Simulation summary

At the DFT-HSE06 level, Sc on Al's site in In3AlAs4 (P-43m) (an ordered alloy) shows a nearest-neighbour Sc–As distance, charge state 0 of 2.63 Å and a Sc displacement from the ideal lattice site, charge state 0 of 0.01 Å.